DFT results

With one-shot HSE06 on r2SCAN+rVV10 orbitals and geometries, we obtain for an unsupported (110) nanosheet comprising 8 cationic layers of m-Hf<sub>0.5</sub>Zr<sub>0.5</sub>O<sub>2</sub> (P21/c) (Hf and Zr in alternate planes, at -1.5% biaxial strain, bare) (remark: not checked against measurements; the k-mesh can miss a band edge) an electron affinity from the bulk band edge for the surface with the higher vacuum level of 1.33 eV and a χ (bulk CBM, lower-E<sub>vac</sub> side) of 1.28 eV.
Calculations on a freestanding (010)-oriented HfO<sub>2</sub> thin film 8 cation layers thick, cut from the ferroelectric orthorhombic Pca2_1 phase (polar axis c, with 2 H2O taken up on each face per 26 Å² cell) with HSE06 on r2SCAN+rVV10 geometries (remark: not checked against measurements; sensitive to the arrangement of H; the k-mesh can miss a band edge) yield an electron affinity measured from the bulk E<sub>C</sub> to the mean of the two surface vacuum levels of 1.87 eV.